formula & space group & theory & absolute ratio of negative- to positive-Grüneisen mode contributions to thermal expansion at 300 K (PBEsol) [%] \\
\hline
NaBiTe2 & R-3m & DFT-PBEsol & 5 \\